a-HfO2 (6.7 OH/nm²), HfCl4 adsorbed on a full inhibitor layer of aniline (bound by aniline + OH* → C6H6N* + H2O; 4.2 per nm²), less one molecule per cell,, 1.19 nm² supercell | transition-state theory on optB88-vdW//r2SCAN+rVV10 (remark: not checked against measurements; it binds more strongly between the inhibitors; one patch of a glass that a learned potential made; rates may be too high at low temperature; with estimated vibrations) | kB T² d ln k_des/dT for molecular desorption at 250 °C: 0.82 eV | lg(k_des/s⁻¹), molecular desorption, T = 150 °C: 8.4 | lg(k_des/s⁻¹), molecular desorption, T = 250 °C: 10.3 | lg(k_des/s⁻¹), molecular desorption, T = 350 °C: 11.5